Calculated properties

According to rev-vdW-DF2, the reaction Ru(cyclo[CH2CHCHCHCHCH])(PhEt)* → Ru(PhEt)* + cyclo[CH2CHCHCHCHCH]* on Ru(10-15) (PhEt: ethylbenzene) (remark: this method missed its lab check; the barrier may be far too high, as the path may not begin at the reactant's lowest pose; no saddle, as the path falls straight to the products) has an energy of the highest point on the proposed path relative to the adsorbed reactant of 0.52 eV.
At the PBEsol level, Ag(i) migration in CuAu-type InGaAs2 (an ordered alloy, path: the lowest for long-range travel, charge +1) (remark: a rival form or path lies close; not checked against measurements) shows a ΔV_m (> 0 if the migration barrier rises under compression) of 3.4 Å³, a slope of migration energy vs. tensile biaxial strain in the (001) plane of -10 meV/%, a minimum strain derivative of the migration barrier over orientations, for tensile strain under uniaxial stress along [100] of the tetragonal cell of -22 meV/% and a maximum strain derivative of the migration barrier over orientations, for tensile strain under uniaxial stress along [100] of the tetragonal cell of 12 meV/%.
According to r2SCAN+rVV10//rev-vdW-DF2, AlH(CH3)Cl adsorbed on Al-terminated θ-CuAl2(001) (remark: the same calculation in rev-vdW-DF2 missed its lab check on binding energies) has an adsorption free energy in the harmonic approximation at 200 °C and 10 Pa of -0.60 eV, an adsorption free energy in the harmonic approximation at 300 °C and 10 Pa of -0.34 eV and an adsorption free energy in the harmonic approximation at 400 °C and 10 Pa of -0.07 eV.
According to r2SCAN, an In atom (bonded to 5 O; 2.93 Å from the defect) at an O vacancy (charge 0; the missing O was bonded to 2 In and 2 Zn; nearest metals Zn at 1.8 Å, In at 1.9 Å, Zn at 2.2 Å, In at 2.5 Å and In at 2.9 Å) in amorphous In-Ga-Zn-O (In:Ga:Zn = 2:1:2) (remark: not checked against measurements; a learned potential made the glass; it may ionize in a larger cell; with the core hole its sign may differ) has an initial-state ΔBE(In 1s) vs. the In mean in the defect-free film of 0.21 eV and a change in the atom's initial-state In 1s binding energy on introducing the defect of 0.23 eV.
At the RPBE//r2SCAN+rVV10 level, the etch step (*N)SiF3 + H2O(g) → *NH + SiF3(OH)(g) (H2O breaking the last Si-N back bond; once the site has reacted with 2 HF) on non-crystalline Si3N4 with areal densities of 4.3 fluorine atoms/nm² and 4.3 NH groups/nm² (Si site with initial Si-F bond lengths of 1.57, 1.57 and 1.58 Å and Si-N of 1.68 Å, cleavage of the 1.68 Å bond, 1.16 nm² surface cell) (remark: r2SCAN+rVV10 missed its lab check on barriers; a higher saddle may lie on the way; its edge-sharing tetrahedra may be unusually reactive; one patch of a glass that a learned potential made; one site of one small amorphous model; the reference surface relaxed to a lower form; the surface is metastable, as it has a lower form) shows a reaction barrier measured from the adsorbed initial state of 1.29 eV, a relative TS energy (separated reactants = 0) of 1.08 eV and an energy barrier for the back reaction from the adsorbed product complex of 1.37 eV.
According to r2SCAN+rVV10//rev-vdW-DF2, the reaction SiI2(CH3)2* → SiI(CH3)2* + I* on Mo(110) (remark: the same calculation in rev-vdW-DF2 missed its lab check; it probably has a faster way to split; further bonds break past the saddle) has an E_TS − E_IS, with the adsorbed reactant as initial state of 0.04 eV and an E_a,app (from the gas-phase reactant) of -1.57 eV.
According to PBE0-D3(BJ)//ωB97X-D3(BJ), the gas-phase dissociative electron attachment e⁻ + CH2CN → CHCN + H⁻ (parent molecule: cyanomethyl radical) (remark: not checked against measurements) has a minimum energy thermochemically required for the reaction at 0 K of 3.68 eV.
At the optB88-vdW//r2SCAN+rVV10 level, MoO2Cl2 adsorbed on a full inhibitor layer of tris(dimethylamino)(methyl)silane (bound by SiMe(NMe2)3 + H* → SiC5H15N2* + C2H7N; 1.4 per nm²), less one molecule per cell, on amorphous SiO2 with 4.1 OH per 100 Å² of surface (1.45 nm² surface unit cell) (remark: not checked against measurements; one patch of a glass that a learned potential made; the slab has a lower form) shows an E_ads of the molecule (negative = bound) of -0.90 eV.